O vacancy with added 2 H near the interface of amorphous Al2O3 on SnO(001), 1.1 Å into the a-Al$_2$O$_3$ from interface 1 by HSE06+D3(BJ) (remark: one site in one model; one charge is only metastable; this method missed its lab check) -> transition level above valence band of SnO (+2/0) -0.21 eV